Simulation summary

HSE06 + SOC gives the interface of ZnTe with ZnS1−xTex (x = 0.875) (substrate: ZnTe(001)) a CBM of the second layer relative to the first layer of -0.180 eV, a VBM of the first layer relative to the second layer of 0.025 eV, a calculated bandgap of the first layer of 1.989 eV and a calculated bandgap of the second layer of 1.834 eV.

HSE06 + SOC gives the interface of AlxGa1−xP (x = 0.375) with AlxGa1−xP (x = 0.875) (substrate: GaP(001)) a CBM of the second layer relative to the first layer of -0.307 eV, a VBM of the first layer relative to the second layer of 0.294 eV, a calculated bandgap of the first layer of 2.215 eV and a calculated bandgap of the second layer of 2.203 eV.

HSE06 + SOC gives the interface of InAs1−xPx (x = 0.875) with In0.9375Ga0.0625As0.5P0.5 (substrate: InP(110)) a CBM of the second layer relative to the first layer of -0.146 eV, a VBM of the first layer relative to the second layer of -0.220 eV, a calculated bandgap of the first layer of 1.244 eV and a calculated bandgap of the second layer of 0.879 eV.

HSE06 + SOC predicts that the interface of GaAs1−xSbx (x = 0.3125) with AlAs1−xSbx (x = 0.375) (substrate: AlAs0.625Sb0.375(110)) has a CBM of the second layer relative to the first layer of 0.477 eV, a VBM of the first layer relative to the second layer of 0.444 eV, a calculated bandgap of the first layer of 0.645 eV and a calculated bandgap of the second layer of 1.566 eV.

As measured, the interface of Si with Si0.5Ge0.5 has a conduction band offset of 185 meV (Si0.5Ge0.5's edge is the higher, film, 298 K, strain-symmetrized superlattice, I-V transport) and a valence band offset of 360 meV (Si0.5Ge0.5's edge is the higher, film, strained, on unstrained Si (y = 0), error 60 meV, in situ x-ray photoemission). HSE06 + SOC predicts that Si0.5Ge0.5/Si on Si0.96875Sn0.03125(110) has a CBM of the second layer relative to the first layer of -0.186 eV, a VBM of the first layer relative to the second layer of 0.463 eV, a calculated bandgap of the first layer of 0.804 eV and a calculated bandgap of the second layer of 1.081 eV.

HSE06 + SOC gives the interface of MgxZn1−xO (x = 0.25) with ZnO (substrate: GaN(0001)) a CBM of the second layer relative to the first layer of -0.338 eV, a calculated bandgap of the first layer of 3.022 eV and a calculated bandgap of the second layer of 2.459 eV.

HSE06 + SOC predicts that the interface of GaP with Al0.5Ga0.5As0.0625P0.9375 (substrate: GaP(001)) has a CBM of the second layer relative to the first layer of -0.301 eV, a VBM of the first layer relative to the second layer of 0.231 eV, a calculated bandgap of the first layer of 2.218 eV and a calculated bandgap of the second layer of 2.148 eV.

HSE06 + SOC predicts that the interface of In0.4375Al0.5625As0.75Sb0.25 with In0.3125Al0.3125Ga0.375As (substrate: InP(001)) has a CBM of the second layer relative to the first layer of -0.263 eV, a VBM of the first layer relative to the second layer of 0.123 eV, a calculated bandgap of the first layer of 1.247 eV and a calculated bandgap of the second layer of 1.107 eV.

HSE06 + SOC gives the interface of CdS with MgS0.375Se0.3125Te0.3125 (substrate: InP(001)) a CBM of the second layer relative to the first layer of 1.354 eV, a VBM of the first layer relative to the second layer of -0.483 eV, a calculated bandgap of the first layer of 2.092 eV and a calculated bandgap of the second layer of 2.963 eV.

HSE06 + SOC gives ZnS0.125Se0.875/ZnSe0.875Te0.125 on ZnSe0.875Te0.125(001) a CBM of the second layer relative to the first layer of 0.008 eV, a VBM of the first layer relative to the second layer of -0.235 eV, a calculated bandgap of the first layer of 2.300 eV and a calculated bandgap of the second layer of 2.073 eV.

HSE06 + SOC predicts that the interface of Hg0.1875Mg0.8125Se0.5625Te0.4375 with Hg0.625Mg0.375Se0.5Te0.5 (substrate: Zn0.75Mg0.25Te(110)) has a CBM of the second layer relative to the first layer of -0.735 eV, a VBM of the first layer relative to the second layer of -0.601 eV, a calculated bandgap of the first layer of 2.060 eV and a calculated bandgap of the second layer of 0.723 eV.

HSE06 + SOC gives the interface of GaAs1−xPx (x = 0.3125) with AlP (substrate: AlP(001)) a CBM of the second layer relative to the first layer of -0.608 eV, a VBM of the first layer relative to the second layer of 1.126 eV, a calculated bandgap of the first layer of 1.732 eV and a calculated bandgap of the second layer of 2.250 eV.

HSE06 + SOC predicts that the interface of AlAs1−xPx (x = 0.875) with GaAs1−xPx (x = 0.5625) (substrate: GaAs0.375P0.625(001)) has a CBM of the second layer relative to the first layer of 0.659 eV, a VBM of the first layer relative to the second layer of -0.763 eV, a calculated bandgap of the first layer of 2.123 eV and a calculated bandgap of the second layer of 2.020 eV.

HSE06 + SOC gives the interface of ZnSe with ZnS1−xTex (x = 0.375) (substrate: ZnSe(001)) a CBM of the second layer relative to the first layer of 0.138 eV, a VBM of the first layer relative to the second layer of -0.431 eV, a calculated bandgap of the first layer of 2.323 eV and a calculated bandgap of the second layer of 2.031 eV.

HSE06 + SOC predicts that the interface of AlSb with AlxGa1−xSb (x = 0.625) (substrate: AlSb(001)) has a CBM of the second layer relative to the first layer of -0.064 eV, a VBM of the first layer relative to the second layer of -0.192 eV, a calculated bandgap of the first layer of 1.543 eV and a calculated bandgap of the second layer of 1.286 eV.

HSE06 + SOC gives Zn0.625Mg0.375S0.125Te0.875/Zn0.0625Mg0.9375S0.4375Te0.5625 on ZnTe(001) a CBM of the second layer relative to the first layer of 0.066 eV, a VBM of the first layer relative to the second layer of 0.625 eV, a calculated bandgap of the first layer of 2.132 eV and a calculated bandgap of the second layer of 2.823 eV.

HSE06 + SOC gives the interface of GaSb with InAs0.0625P0.375Sb0.5625 (substrate: GaSb(001)) a CBM of the second layer relative to the first layer of -0.435 eV, a VBM of the first layer relative to the second layer of 0.166 eV, a calculated bandgap of the first layer of 0.589 eV and a calculated bandgap of the second layer of 0.321 eV.

HSE06 + SOC gives the interface of Si1−xGex (x = 0.53125) with Si1−xGex (x = 0.1875) (substrate: Si0.75Ge0.25(001)) a CBM of the second layer relative to the first layer of -0.201 eV, a VBM of the first layer relative to the second layer of 0.329 eV, a calculated bandgap of the first layer of 0.879 eV and a calculated bandgap of the second layer of 1.007 eV.

a dielectric-dependent hybrid + SOC gives the interface of NaNbO3 with KTaO3 (substrate: NaNbO3(001)) (remark: this method failed a lab check: barrier for electrons) a CBM of the second layer relative to the first layer of 0.280 eV.

HSE06 + SOC gives the interface of ZnSe1−xTex (x = 0.6875) with MgSe1−xTex (x = 0.3125) (substrate: InP(001)) a CBM of the second layer relative to the first layer of 0.089 eV, a VBM of the first layer relative to the second layer of 0.737 eV, a calculated bandgap of the first layer of 1.854 eV and a calculated bandgap of the second layer of 2.680 eV.

HSE06 + SOC gives Si0.1875Ge0.75Sn0.0625/Ge on Ge(001) a CBM of the second layer relative to the first layer of -0.037 eV, a VBM of the first layer relative to the second layer of -0.062 eV, a calculated bandgap of the first layer of 0.815 eV and a calculated bandgap of the second layer of 0.716 eV.

a dielectric-dependent hybrid + SOC predicts that the interface of β-AlxIn1−xGaO3 (x = 0.5) with β-(AlxGa1−x)2O3 (x = 0.125) (substrate: β-Ga2O3(001)) has a CBM of the second layer relative to the first layer of 0.221 eV, a calculated bandgap of the first layer of 4.815 eV and a calculated bandgap of the second layer of 5.231 eV.

HSE06 + SOC gives the interface of Si1−xGex (x = 0.25) with Si1−xGex (x = 0.53125) (substrate: Si(001)) a CBM of the second layer relative to the first layer of 0.111 eV, a VBM of the first layer relative to the second layer of -0.288 eV, a calculated bandgap of the first layer of 0.935 eV and a calculated bandgap of the second layer of 0.758 eV.

a dielectric-dependent hybrid + SOC predicts that the interface of β-(AlxGa1−x)2O3 (x = 0.125) with β-(AlxGa1−x)2O3 (x = 0.625) (substrate: β-Al1.25Ga0.75O3(−201)) has a CBM of the second layer relative to the first layer of 0.915 eV, a calculated bandgap of the first layer of 5.501 eV and a calculated bandgap of the second layer of 6.704 eV.

HSE06 + SOC predicts that GaAs0.375Sb0.625/InP on InP(001) has a CBM of the second layer relative to the first layer of -0.199 eV, a VBM of the first layer relative to the second layer of 0.936 eV, a calculated bandgap of the first layer of 0.648 eV and a calculated bandgap of the second layer of 1.384 eV.

a dielectric-dependent hybrid + SOC predicts that LaScO3/PbHf0.25Ti0.75O3 on LaScO3(001) (remark: this method failed a lab check: barrier for electrons) has a CBM of the second layer relative to the first layer of -2.735 eV.

a dielectric-dependent hybrid + SOC predicts that PbHfO3/LaInO3 on LaInO3(001) (remark: this method failed a lab check: barrier for electrons) has a CBM of the second layer relative to the first layer of 0.796 eV.

HSE06 + SOC gives the interface of MgS1−xTex (x = 0.6875) with ZnTe (substrate: GaSb(001)) a CBM of the second layer relative to the first layer of -0.007 eV, a VBM of the first layer relative to the second layer of -0.734 eV, a calculated bandgap of the first layer of 2.700 eV and a calculated bandgap of the second layer of 1.959 eV.

HSE06 + SOC predicts that the interface of Si1−xGex (x = 0.1875) with Si (substrate: Si0.75Ge0.25(001)) has a CBM of the second layer relative to the first layer of -0.144 eV, a VBM of the first layer relative to the second layer of 0.098 eV, a calculated bandgap of the first layer of 1.007 eV and a calculated bandgap of the second layer of 0.961 eV.

HSE06 + SOC gives the interface of MgS with In0.375Al0.5625Ga0.0625P (substrate: GaAs(110)) (remark: this method failed a lab check: barrier for electrons) a CBM of the second layer relative to the first layer of -0.337 eV.

HSE06 + SOC gives the interface of HgxMg1−xSe (x = 0.25) with ZnxCd1−xS (x = 0.0625) (substrate: InP(001)) a CBM of the second layer relative to the first layer of -0.280 eV, a VBM of the first layer relative to the second layer of 0.219 eV, a calculated bandgap of the first layer of 2.165 eV and a calculated bandgap of the second layer of 2.104 eV.

HSE06 + SOC gives the interface of Si0.59375Ge0.28125Sn0.125 with Si0.21875Ge0.6875Sn0.09375 (substrate: Si0.15625Ge0.84375(001)) a CBM of the second layer relative to the first layer of 0.209 eV, a VBM of the first layer relative to the second layer of -0.326 eV, a calculated bandgap of the first layer of 0.811 eV and a calculated bandgap of the second layer of 0.694 eV.